DFT results

α-cadmium sulfate / GGA-PBE (remark: doubtful: it includes the strain energy of another functional's geometry) / formation energy from the elements: -1.35 eV per atom; vs measured: formation enthalpy -926.17 kJ/mol (298 K)
monoclinic Ir<sub>4</sub>Ni<sub>4</sub>Ge<sub>3</sub>Si<sub>5</sub> (Pm) / GGA-PBEsol / DOS near E<sub>F</sub> (about ±0.4 eV): 0.335 states/eV per atom
3C-SiC (F-43m), (110) surface, 12.3 Å film, hydrogen-capped / GGA-PBE / valence band maximum below the vacuum level: 5.08 eV
AlIn3P4 (P-43m), neutral Al vacancy, 32-atom cell, from the pure elements / GGA-PBE / defect formation enthalpy ΔH<sub>f</sub>: 4.99 eV
HfSe3, sheet / HSE / calculated electronic band gap: 0.84 eV
rhombohedral PbHgS<sub>2</sub> (R3m) / r²SCAN / formation energy from the elements: -0.35 eV per atom
HfZrS<sub>2</sub>Te<sub>2</sub>, arsenic substituting for sulfur (next to 2 Hf and 1 Zr) in a sheet, 1 in 12 / r²SCAN (remark: doubtful: the k-mesh, or the interpolation on it, may be too coarse) / E<sub>vac</sub> − E<sub>F</sub>: 5.15 eV
monoclinic WSeS (Cm) / GFN1-xTB (tight binding) / largest normal-mode wavenumber at the simulation cell's Brillouin-zone center: 424.0 1/cm / enthalpy of mixing ΔH<sub>mix</sub> from the R3m end members WS<sub>2</sub> and WSe<sub>2</sub>: -24.20 meV atom⁻¹
PtNiSi (I-4m2) / r²SCAN (remark: doubtful: it includes the strain energy of another functional's geometry) / formation energy from the elements: -0.62 eV per atom
rhombohedral Mg<sub>2</sub>Ga<sub>3</sub>AlO<sub>8</sub> (R-3m) / BLYP / directional harmonic mean hole mass ⟨1/m<sub>h</sub>*⟩⁻¹: 1.488 m0
trigonal In<sub>3</sub>P<sub>2</sub>As (P-3m1), selenium substituting for phosphorus, 1 in 8 / PET-OMAD-S (machine-learned potential) / ΔE<sub>sub</sub>: -1.02 eV
monoclinic HfZrSn<sub>4</sub>S<sub>8</sub>Se<sub>4</sub> (Cm) / PET-OMat-S+D3(BJ) (machine-learned potential) / Hill-averaged shear modulus G<sub>H</sub>: 22.74 GPa / VRH-averaged elastic modulus E: 57.34 GPa / largest normal-mode wavenumber at the simulation cell's Brillouin-zone center: 346.4 1/cm / enthalpy of mixing ΔH<sub>mix</sub> from the P3m1 end members HfSn<sub>2</sub>S<sub>4</sub>Se<sub>2</sub> and ZrSn<sub>2</sub>S<sub>4</sub>Se<sub>2</sub>: 0.118 meV atom⁻¹ / Poisson's ratio (Hill): 0.261